crystal  space group  system  theory  remark  result
gas-phase dissociative electron attachment e⁻ + Nb(tBu)Cl4 → Nb(tBu)Cl3 + Cl⁻  -  -  ωB97M-V//ωB97X-D3(BJ)  not checked against measurements  thermochemical threshold energy at 0 K -0.81 eV
baddeleyite-type HfO2  -  silicon-silicon pair (SiHf–SiHf), net spin 0 μB at charge -2 and 1 μB at charge -3, in a metastable form at charge -2  DD-r²SCAN  a lower electronic state was found; one charge is never the lowest (negative U); the pair isn't bound at some charges; one vibration describes it poorly; from an extrapolated curve; such barriers missed their lab check, and real ones can be far lower  classical capture barrier from the configuration-coordinate curves (electron capture at charge -2) 1.06 eV; Marcus capture barrier (electron capture at charge -2) 0.41 eV
adatom of silicon on the Si-terminated (112) facet of the C11b phase of MoSi2  -  top atoms shifted to the lowest form found in the cut's own cell  PBEsol  the same calculation in r2SCAN missed its lab check on pure metals' adatoms; may depend on the cell's size; this form of the face wouldn't be stable in equilibrium  migration barrier (across [11-1]) 0.72 eV
bare (110)-oriented Mo  -  loss peak (mostly the antisymmetric deformation of CH3 bonded to three Mo) in the infrared difference spectrum (after less before, reacting groups only, field normal to the surface, 20 cm-1 line width) of the step Me* + H* → CH4 (earlier: CH4 dissociates at a bond to H), 1.1 nm² cell  r²SCAN+rVV10  not checked against measurements; the product may have lower forms  infrared intensity lost (per cell, as that of one line of the same height) 2.3 km/mol
amorphous SiO2 with 4.1 OH per nm²  -  O atom (in C3H7O2V; bonded to V) of the adsorbed product of the step O-H* + O-VO(OiPr)2* → (O)2VO(OiPr)* + iPrOH (earlier: VO(OiPr)3 binds at O-H and loses OiPr as iPrOH), coverage 0.69 per nm²  PBEsol ΔSCF on r²SCAN+rVV10 geometries  its lab check passed, but had no case like this; one small patch, and a learned potential made the glass; the surface is metastable, as it has a lower form; the product may have lower forms  core-level O 1s binding energy (from the vacuum level of the adsorbate-free surface, calibrated to one measured line) 537.28 eV; core-level O 1s binding-energy shift (relative to the substrate's own line) -0.88 eV
zinc-blende SiGe  -  phosphorus-oxygen pair (P(Ge)–O(i)), an ordered alloy, charge 0, spin 1/2, about Cs symmetry, nucleus: O with 1 P at 1.59 Å and 1 Si at 1.64 Å, part of the defect, 1.59 Å from the atom with the most spin  PBEsol on HSE06 geometries  this charge is never the stable one; probably depends on the cell's size; sensitive to the k-mesh  isotropic ¹⁷O hyperfine coupling a -22.5 MHz; axial ¹⁷O hyperfine coupling b (A∥ = a + 2b) -0.17 MHz; quadrupole coupling eQVzz/h of ¹⁷O -7.48 MHz; net spin on the atom (in its Voronoi cell) 0.019 electrons
cubic Y2O3  Ia-3  silicon at the yttrium position (SiY), charge 0, spin 1/2, on the Y site with 6 O at a mean 2.28 Å, about C1 symmetry, nucleus: Y with 6 O at 2.22 to 2.75 Å, 3.9 Å from the atom with the most spin  HSE06  hardly checked against measurements for such a metal; this charge is never the stable one; the orbital term is left out, and may be large; the isotropic part lacks core polarization  isotropic ⁸⁹Y hyperfine coupling a -67.9 MHz; axial ⁸⁹Y hyperfine coupling b (A∥ = a + 2b) -5.18 MHz
originally adsorbate-free Ge(100) with buckled dimer rows in p(2×2) order, with 6.3 S nm⁻² added by adsorption  -  1.28 nm² cell  r²SCAN+rVV10  a rebuilt layer, which a real surface needn't reach; this method missed its lab check on level shifts  shift of the vacuum level from the unmodified surface (against the potential deep in the slab) 0.79 eV
N vacancy near the interface of Si3N4 on the polar faces of Al0.25Ga0.75N  -  5.5 Å into the amorphous Si3N4 from interface 1, the metal face, (0001), of Al0.25Ga0.75N against Si3N4, at a site bonded to 3 Si, Fermi level at the VBM of Al0.25Ga0.75N, against N2 molecules  HSE06  one site in one model; the defect moves or rebonds away from this site; not checked against measurements  formation energy (charge +1) -0.43 eV; formation energy (charge 0) 2.78 eV; formation energy (charge -1) 4.68 eV
GaN  P63mc  interstitial Li at the perfect basal screw dislocation, Burgers vector 1/3⟨11-20⟩, line along ⟨11-20⟩, core structure: shuffle set, in the middle of a six-membered ring, one defect per 12.7 Å of line  r2SCAN  -  distance from Li to its nearest atom (at the core, charge +1) 1.94 Å; Löwdin charge of Li (at the core, charge +1) 0.82 e; distance of its best site from the core's centre (charge +1) 3.3 Å; excess Voronoi volume of its best site in the clean core (charge +1) 0.9 %
gaseous SnFBr3  -  name: tribromofluorotin  G0W0@ωB97X-D3(BJ)//ωB97X-D3(BJ)  not checked against measurements  binding energy of occupied level 2 (counted from the highest, with levels of like energy grouped) 11.8 eV; binding energy of occupied level 3 (counted from the highest, with levels of like energy grouped) 12.0 eV; binding energy of occupied level 4 (counted from the highest, with levels of like energy grouped) 13.2 eV; binding energy of occupied level 5 (counted from the highest, with levels of like energy grouped) 14.9 eV; binding energy of occupied level 6 (counted from the highest, with levels of like energy grouped) 15.0 eV; binding energy of occupied level 7 (counted from the highest, with levels of like energy grouped) 17.7 eV
Ga-Zn-O in the amorphous phase (Ga:Zn at. ratio 1:5)  -  Zn atom (bonded to 4 O; 3.60 Å from the defect) at an O vacancy holding one H (charge +1; as H on metal; the missing O was bonded to 1 Ga and 2 Zn; nearest metals Ga at 1.8 Å, Zn at 1.9 Å, Zn at 2.4 Å, Zn at 3.3 Å and Zn at 3.6 Å)  r2SCAN  not checked against measurements; a learned potential made the glass; without the cell's charged background, about 0.2 eV higher per unit of positive charge; with the core hole its sign may differ  initial-state Zn 1s binding-energy shift (relative to its element's mean in the defect-free film) 0.47 eV; initial-state Zn 1s binding-energy shift (relative to the same atom without the defect) 0.14 eV
amorphous Ga-Zn oxide (Ga:Zn = 2:1)  -  O atom (bonded to 2 Ga and 2 Zn; 2.43 Å from the defect) at an O vacancy with one H 2.5 Å away (charge -1; as H on metal; the missing O was bonded to 2 Ga and 2 Zn; the metals nearest to the vacant site are Zn at 1.6 Å, Ga at 2.1 Å, Ga at 2.2 Å, Zn at 2.4 Å and Ga at 3.6 Å)  r2SCAN  such values missed their lab check; a learned potential made the glass; metals trap two of the electrons  quadrupole coupling C_Q of ¹⁷O 1.73 MHz; field-gradient asymmetry η 0.89
second activated complex formed as H3PO4 splits the germanium–oxygen bond of Ge(OGeH3)2(OH)-OGeH3 (a cluster mimicking GeO2) in aqueous solution  -  3 further explicit waters, etchant at 1 mol/L, associative path; at this point: 2 H transfers  ωB97M-V/SMD//B3LYP-D4  -  Ge-O Wiberg bond order (bond to the leaving group) 0.57; intrinsic atomic orbital charge on the central Ge 1.69 e; intrinsic atomic orbital charge on the leaving O -0.91 e
Si2CN4  Aea2  platinum at the carbon position (PtC)  r²SCAN with HSE06 band edges  -  highest stable charge 1 e
gas-phase ion-pair formation e⁻ + WOCl4(py) → WCl4(py)⁺ + O⁻ + e⁻  -  py: pyridine  r²SCAN-D4//ωB97X-D3(BJ)  not checked against measurements  thermochemical threshold energy at 0 K 11.71 eV
an In dangling bond (backed by two P and one O) with added H near the interface of Al2O3 on In-terminated InP(001)  -  0.4 Å into the InP from interface 1, the upper cation-terminated (001) face of InP against Al2O3  r2SCAN  one site in one model; includes a wider rearrangement of the stack; a lower structure may be missing; not checked against measurements  passivation reaction energy (negative if exothermic) exchanging atoms with H2 molecules (Fermi level at mid-gap of InP) 0.02 eV
reaction TiCpCl3* + SiH3* → TiCpCl2* + SiH3Cl* on Si-terminated C49-TiSi2(021) (axes a < c < b)  -  -  harmonic transition-state theory on rev-vdW-DF2  this method missed its lab check on barriers; the surface itself rearranges; only an estimate, as no saddle converged  log10 of the backward rate constant in s⁻¹ (300 °C, per site at unit coverages) -3.1
sapphire (Al2O3)  -  carbon-vacancy pair (CO–VO), net spin 1 μB at charge +1 and 0 μB at charge 0, in a metastable form at charge +1  r2SCAN  such energies were too low in their lab check  vertical emission energy if radiative (electron capture at charge +1) 2.65 eV; vertical photoionization energy (electron release from charge 0) 5.12 eV; vertical emission energy if radiative (hole capture at charge 0) 2.03 eV; vertical photoionization energy (hole release from charge +1) 4.50 eV
a (111) superlattice of perovskite CaTiO3 and CaHfO3  -  1 and 1 cation planes in turn, stress-free  r²SCAN+rVV10  not checked against measurements  energy relative to 0.5 perovskite CaTiO3 + 0.5 perovskite CaHfO3 59.9 meV per formula unit
amorphous mixed oxide of indium, gallium and zinc in the atomic proportions 1:2:1  -  Ga atom (bonded to 4 O; 3.26 Å from the defect) at an O vacancy holding two H (charge +2; as one H on metal and a hydroxyl; the missing O was bonded to 1 In, 1 Ga and 1 Zn; nearest metals Zn at 1.9 Å, Ga at 2.1 Å, In at 2.9 Å, Ga at 3.3 Å and Ga at 3.3 Å)  HSE06 on r²SCAN geometries  such values missed their lab check; a learned potential made the glass  quadrupole coupling C_Q of ⁷¹Ga 14.9 MHz
hexagonal La2O3  -  aluminum-hafnium pair (AlLa–HfLa), in its lowest form at each charge  r2SCAN  not checked against measurements  lowest principal value of the elastic dipole (positive if it expands the crystal) (charge -1, Fermi level at the valence band top) -14.5 eV; middle principal value of the elastic dipole (positive if it expands the crystal) (charge -1, Fermi level at the valence band top) -8.1 eV; highest principal value of the elastic dipole (positive if it expands the crystal) (charge -1, Fermi level at the valence band top) -2.0 eV
C_O with added H near the a-HfO2/a-InGaZnO4 interface  -  0.9 Å into the amorphous InGaZnO4 from interface 1  HSE06  one site in one model  net spin moment (charge state +2) 1 μB; largest Hirshfeld spin of one atom, on C (charge state +2) 0.41 μB
amorphous Ga-Zn oxide (Ga:Zn = 1:2)  -  Ga atom (with a share of the trapped electrons; neighbours O at 1.89, 1.90 and 1.95 Å; nearest metal Zn at 2.34 Å; 1.94 Å from the defect) at an O vacancy (charge 0; the missing O was bonded to 2 Ga and 1 Zn; nearest metals Zn at 1.5 Å, Ga at 1.9 Å, Ga at 2.4 Å, Ga at 2.9 Å and Zn at 3.2 Å)  r²SCAN ΔSCF  not checked against measurements; a learned potential made the glass; includes a lasting rearrangement of the glass  core-level Ga 2p binding-energy shift (relative to its element's mean in the defect-free film) -0.97 eV
gas-phase abstraction reaction of Ga(C2H5)3 with NH2 to give Ga(CH3CH)(C2H5)2 and NH3  -  -  r²SCAN-D4//ωB97X-D3(BJ)  -  reaction enthalpy at 298 K -58.8 kJ/mol
zinc blende AlN with Mg on 37.5% of the cation sites and Mo on 12.5% of the cation sites  -  stress-free, one quasi-random Al24Mg18Mo6N48 cell  r²SCAN+rVV10  not checked against measurements  lattice constant a 4.537 Å
polar orthorhombic (Pca21) HfO2 with N on 1.56% of the anion sites and H on 1.56% of the anion sites  -  stress-free, Hf32O62NH cell, single domain, axis 1 the long one and 3 along the polarization as counted from fluorite  PBEsol  not checked against measurements  elastic constant C11 396 GPa; elastic constant C22 396 GPa; elastic constant C33 393 GPa; elastic constant C23 133 GPa; elastic constant C13 121 GPa; elastic constant C12 154 GPa
rutile SnO2  -  beryllium at the tin position (BeSn), charge -2, Be relaxed off the site, no free-carrier scattering, 1e20 defects/cm³  r²SCAN + T-matrix and Boltzmann transport  this method missed its lab check on dopants that give free carriers; the defect's scattering is probably a little low  lattice thermal conductivity at 300 K (perpendicular to c) 24.4 W/(m K); lattice thermal conductivity at 300 K (along c) 34.8 W/(m K)
oxygen vacancy (V_O) in amorphous indium tantalum oxide with In:Ta = 5:1  -  -  r2SCAN  a learned potential made the glass; not checked against measurements; the RPA puts such levels lower in energy; single trapped electrons weren't searched, and may be lower in hybrids; some of its traps are shallow in r2SCAN, and may ionise in a larger cell; at some sites another trap is over 1 eV lower  standard deviation over sites of the transition level (+2/0) 0.59 eV; standard deviation over sites of the transition level (+2/0, after any downhill hop at each charge) 0.59 eV
Cr at the fcc Cu Σ5 (310)[001] symmetric tilt GB  -  one solute atom per 0.81 nm²  PBEsol  only its sign in r2SCAN was checked against measurements  Rice-Wang change in the work of separation per solute atom (negative if embrittling) (solute left where the cleavage finds it) 0.61 eV
amorphous mixed oxide of indium, gallium and zinc in the atomic proportions 2:1:3  -  Zn atom (bonded to 4 O; 3.54 Å from the defect) at an O vacancy (charge +2; the missing O was bonded to 2 Ga and 2 Zn; nearest metals Ga at 2.1 Å, Zn at 2.2 Å, Zn at 2.4 Å, Ga at 2.4 Å and Zn at 3.2 Å)  r2SCAN  such values missed their lab check; a learned potential made the glass  quadrupole coupling C_Q of ⁶⁷Zn -26.4 MHz; field-gradient asymmetry η 0.77
amorphous mixed oxide of indium, gallium and zinc in the atomic proportions 3:1:1  -  Ga atom (bonded to 5 O; 2.66 Å from the defect) at interstitial H (charge -1; as a hydroxyl; nearest metals Ga at 2.6 Å, Ga at 2.7 Å, In at 2.7 Å, In at 2.8 Å and In at 3.2 Å)  HSE06 on r²SCAN geometries  such values missed their lab check; a learned potential made the glass; metals trap two of the electrons, and in HSE06 such forms are almost never as stable as charge +1  quadrupole coupling C_Q of ⁷¹Ga -17.8 MHz